DFT results

Th5AsS4 (Immm); DFT-r2SCAN; formation energy -1.95 eV atom⁻¹